First-principles data

When NaAgFeCl5 (space group C2/c, No. 15) is calculated with r2SCAN+U+rVV10, the energy above hull (E_hull) is 71 meV/atom and the crystallographic density D_x is 2.93 g cm⁻³.
We ran r2SCAN on Ag5Ge (space group Cmmm) and found that its Ag 4d projected DOS at the Fermi level (states/eV per Ag atom) is 0.052, its Ge 4s projected DOS at the Fermi level (states/eV per Ge atom) is 0.062 and its Ge 4p projected DOS at the Fermi level (states/eV per Ge atom) is 0.74.
When Tl4Y3BiTe8 (space group R-3m, No. 166) is calculated with r2SCAN+rVV10, the minimum Y–Te interatomic distance is 3.09 angstrom, the minimum Bi–Te interatomic distance is 3.14 angstrom and the minimum Tl–Te interatomic distance is 3.40 angstrom.
We ran r2SCAN on Al2HfO5 (space group Cmcm, No. 63) and found that its energy separation between the two highest valence bands is 0.20 eV.